Calculated properties

Calculations on F diffusion along the Σ7 (21-30)[0001] symmetric tilt grain boundary in hcp Ru with r²SCAN (remark: this method missed its lab check) yield a F_Ru–V_Ru pair migration barrier along [0001] of 2.21 eV, a F_Ru–V_Ru pair migration barrier along [4$\bar{5}$10] of 3.26 eV, a F_i migration barrier, [0001] direction of 0.68 eV and a F_i migration barrier, [4$\bar{5}$10] direction of 2.80 eV.